{"formula": "trigonal CaMg2Sb2(10-11) covered by rhombohedral CaCN2(01-12)", "xc": "r2SCAN+rVV10", "ideal work of separation [J/m²]": 0.67, "smallest cross-interface atomic separation [Å]": 2.14, "dipole potential step across the interface [eV]": -1.16}
{"formula": "orthorhombic GdAlO3(100) covered by tetragonal TiAlN2(001) [rock salt (100)]", "xc": "r2SCAN+rVV10", "remark": "this method failed a lab check: work of separation", "ideal work of separation [J/m²]": 1.74}
{"formula": "TaN(10-11) [P-62m]/sulvanite-type Cu3VSe4(110) contact", "xc": "r2SCAN+rVV10 with HSE06 band edges", "remark": "this method failed a lab check: a barrier's change between two metals on one substrate", "n-type Schottky barrier height [eV]": 0.65, "p-type Schottky barrier height [eV]": 1.05}
{"formula": "D019 Ti3Al(10-10) covered by cubic CoSi(110)", "xc": "r2SCAN+rVV10", "ideal work of separation [J/m²]": 3.98, "smallest cross-interface atomic separation [Å]": 2.36, "CPD [eV]": 1.52}
{"formula": "P63/mmc CrSb(10-10) on P-3m1 Ba3MgNb2O9(11-20)", "xc": "r2SCAN+rVV10", "smallest cross-interface atomic separation [Å]": 1.86, "dipole potential step across the interface [eV]": 1.96}
{"formula": "orthorhombic Sr2Sn(001) covered by tetragonal BaTiO3(110)", "xc": "r2SCAN+rVV10", "ideal work of separation [J/m²]": 1.00, "smallest cross-interface atomic separation [Å]": 2.39, "dipole potential step across the interface [eV]": 0.67}
{"formula": "rhombohedral SmSI(0001) covered by hexagonal GaS(0001)", "xc": "r2SCAN+rVV10", "ideal work of separation [J/m²]": 0.18, "smallest cross-interface atomic separation [Å]": 3.68, "dipole potential step across the interface [eV]": 0.05}
{"formula": "Ir(111) on RuO2(100) (rutile structure)", "xc": "r2SCAN+rVV10", "ideal work of separation [J/m²]": 2.07, "work of adhesion W_ad (at most 2γ_metal) [J/m²]": 2.07, "contact angle θ [degrees]": 107, "equilibrium interfacial distance d_0 [Å]": 1.91}